HISS gives HfCu5Al4 (P4/mmm) an average DOS within approximately ±0.2 eV of the Fermi level of 0.283 states/eV per atom.
LDA (VWN) predicts that RhNiAs (F-43m, #216) has an average DOS within approximately ±0.2 eV of the Fermi level of 0.608 states/eV per atom and a Fermi velocity averaged over the Fermi surface of 4.165 10⁵ m/s.